DFT results

Formula, Space group, Theory, Remark, Result
Ta2S, P63/mmc, "r2SCAN, intrinsic part, bands filled at 300 K", -, r2SCAN SHC -467 ħ/e S/cm; collinear spin Hall conductivity from r2SCAN with spins parallel to the spin current 45 ħ/e S/cm
CaCuO₂, No. 63, "HSE06 with spin-orbit coupling where it matters, averaged at 300 K", without spin-orbit coupling, average hole effective mass (HSE06) 1.04 m_e